First-principles data

crystal, system, method, remark, result
amorphous HfO2 with 6.7 OH per nm², "reaction C2H5S* → C2H4 + S* + H* at a full inhibitor layer of ethanethiol (bound by EtSH + OH* → C2H5S* + H2O; 3.3 per nm²), 1.19 nm² cell", transition-state theory on rev-vdW-DF2//r2SCAN+rVV10, r2SCAN+rVV10 missed its lab check on layers' densities and losses; one patch of a glass that a learned potential made; the reference surface relaxed to a lower form; with estimated vibrations, "log10 of the net rate per site in s⁻¹, ignoring competing reactions (150 °C) -9.0; log10 of the net rate per site in s⁻¹, ignoring competing reactions (250 °C) -4.9; log10 of the net rate per site in s⁻¹, ignoring competing reactions (350 °C) -2.1; log10 of the net rate per site in s⁻¹, ignoring competing reactions (450 °C) -0.1"
HfCl4 on the (0001) face of α-quartz SiO2 with 9.7 F per nm², "non-dissociative adsorption, θ = 0.70 nm⁻²", r2SCAN+rVV10, -, shortest bond from adsorbate Hf to surface F 2.49 Å; largest change in Hf-Cl bond length on adsorption 0.028 Å
a-Al2O3 with a surface OH coverage of 7.2 per nm², "reaction W(CO)6 → W(CO)5* + CO, 1.11 nm² slab cell, gas phase at 10 Pa", transition-state theory on r2SCAN+rVV10, this method missed its lab check on sticking probabilities; includes a surface proton's move; one patch of a glass that a learned potential made; other bonds change too; the slab has a lower form, Arrhenius activation energy of the reaction from the adsorbed state (250 °C) 1.33 eV; log10 of the prefactor of the reaction from the adsorbed state in s⁻¹ (250 °C) 12.9; log10 of the rate constant of the reaction from the adsorbed state in s⁻¹ (250 °C) 0.1
"ZrO2 (polar orthorhombic, No. 29) doped with Lu and Nb on 6.25% and 6.25% of the cation sites respectively", "zero stress, one Zr28Lu2Nb2O64 SQS supercell, best unconstrained minimum-energy path found for switching 32 f.u.", HSE06 on r2SCAN+rVV10 geometries, not checked against measurements; its saddle is one of uniform reversal, switching barrier 29.8 meV per formula unit
clean TiN(100) surface, "(1-ethyl-1,4-cyclohexadiene)(ethylbenzene)ruthenium adsorbed on a full inhibitor layer of bis(dimethylamino)dimethylsilane (bound by SiMe2(NMe2)2 → SiC4H12N* + C2H6N*; 1.1 per nm²), surface cell area 1.78 nm²", transition-state theory on optB88-vdW//r2SCAN+rVV10, not checked against measurements; its electronic state is in doubt; with estimated vibrations, Arrhenius activation energy of molecular desorption (250 °C) 0.86 eV; log10 of the rate constant of molecular desorption in s⁻¹ (150 °C) 8.8; log10 of the rate constant of molecular desorption in s⁻¹ (250 °C) 10.8; log10 of the rate constant of molecular desorption in s⁻¹ (350 °C) 12.1
bare amorphous InGaZnO4, "etch step *In + *OH + HCl(g) → *In-Cl + H2O(g) (HCl turning OH into H2O, with its Cl going to In; once the site has reacted with 1 HCl), 1.16 nm² cell", r2SCAN+rVV10, one patch of a glass that a learned potential made; the reference surface relaxed to a lower form, zero-point correction to the activation barrier (from the adsorbed state) -0.06 eV; zero-point correction to the transition-state energy (relative to the separated reactants) -0.02 eV; zero-point correction to the adsorption energy before reaction 0.04 eV
second transition state of the Si-N bond-breaking wet-etch reaction of Si(NH2)3-NHSi(OH)3 (SiN_x cluster model) with aqueous HF2⁻, "3 further explicit waters, etchant at 1 mol/L, associative path; at this point: 2 H transfers", B3LYP-D4/C-PCM, -, Si-N distance (bond to the leaving group) 1.803 Å; magnitude of the imaginary frequency 551 cm-1
gaseous CoClBr2, name: dibromochlorocobalt, ωB97M-V//ωB97X-D3(BJ), -, Br 4p share of the orbital emptied by vertical ionization 85 %; Cl 3p share of the orbital emptied by vertical ionization 14 %; root-mean-square radius of the orbital emptied by vertical ionization 2.4 Å